Calculations on Ti5CrN6 [C2/m] with BLYP (remark: not the ground state) yield a density of states within about 0.4 eV of the Fermi level of 0.479 states/eV per atom, a spin polarisation near the Fermi level of 11.54 % and a largest spin moment on one atom of 2.053 μB.

With DFT (PBEsol), we obtain for a manganese dopant on a ruthenium site (next to 4 Al, 6 Ru and 4 Ta) in TaRu5Al4 [P4/mmm] (substituted fraction x = 1/20) a density of states within about 0.4 eV of the Fermi level of 0.607 states/eV per atom.

Calculations on Chevrel-phase YMo6Se8 with DFT-LDA yield a density of states within about 0.4 eV of the Fermi level of 0.337 states/eV per atom.

With DFT (PBEsol), we obtain for a neutral vacancy on the gold sublattice (3-fold site) in Sr2Au6Ge3 [P31m] (33-atom supercell) a density of states within about 0.4 eV of the Fermi level of 0.393 states/eV per atom.

With DFT (PBEsol), we obtain for Ti5Mo [Cmmm] a density of states within about 0.4 eV of the Fermi level of 1.438 states/eV per atom.

Calculations on Ta substituting for W in Nb5WC3 [P3m1] (1 in 4) with DFT (PBEsol) yield a density of states within about 0.4 eV of the Fermi level of 0.454 states/eV per atom.

With WC, we obtain for a neutral vacancy on the silver sublattice in AgAl2Te4 [P-42m] (28-atom supercell) a density of states within about 0.4 eV of the Fermi level of 0.221 states/eV per atom.

With HSE06 hybrid DFT, we obtain for a chlorine dopant on a boron site in hexagonal titanium diboride (substituted fraction x = 1/16) a density of states within about 0.4 eV of the Fermi level of 0.282 states/eV per atom.